Computed values

1. rhombohedral La3Pd7Au2 [R-3m]: r2SCAN density of states at the Fermi level with spin-orbit coupling 0.50 per eV per atom
2. rhombohedral Sc2Zn15Al2 [R-3m]: r2SCAN magnitude of e²qQ/h at the Al site 7.11 MHz, max. NQR freq. (Al) 2.13 MHz
3. monoclinic K3Bi2TiTe6 [C2/m]: r²SCAN+rVV10 mean atomic volume 34.4 Å^3/atom
4. ZrAgB [Cmcm]: r2SCAN reflectance at 450 nm 46 %, reflectance at 550 nm 45 %, reflectance at 633 nm 48 %, reflectance at 650 nm 50 %
5. Ni15SnSb4 [P4/mmm]: r2SCAN average Bader volume per Ni atom 11.4 Å^3, average Bader volume per Sn atom 14.9 Å^3, average Bader volume per Sb atom 16.2 Å^3
6. orthorhombic PdSc6S4 [Cmcm]: HSE06 theoretical E_gap 0.00 eV
7. SrCaCuGeSi2 [Fmmm]: r2SCAN Vzz(Sr) 0.88 ×10²¹ V/m², EFG asymmetry parameter η at the Sr site 0.62, magnitude of e²qQ/h at the Sr site 6.50 MHz, max. NQR freq. (Sr) 1.05 MHz, Vzz(Ca) -0.15 ×10²¹ V/m², EFG asymmetry parameter η at the Ca site 0.99
8. monoclinic Pt3Ga2Ge [P21/m]: r2SCAN absorptive part of the interband relative permittivity at 3 eV 15, absorptive part of the interband relative permittivity at 5 eV 8.5